a-Al2O3 (7.2 OH/nm²), full inhibitor layer of butylamine (bound by BuNH2 + OH* → C4H10N* + H2O), inhibitor coverage 3.6 nm⁻² (molecules), 1.11 nm² cell | r2SCAN+rVV10 (remark: one patch of a glass that a learned potential made; some protons have moved; the full layer is unfavourable at 200 °C and 100 Pa; the slab has a lower form) | ⟨d(N–Al)⟩ for bonds to the surface: 2.03 Å | mean charge of a molecule's largest adsorbed fragment from Bader analysis: -0.42 e | Δμ_z of the cell relative to the uninhibited surface, with z along the outward normal and positive meaning positive end outward: 0.73 e Å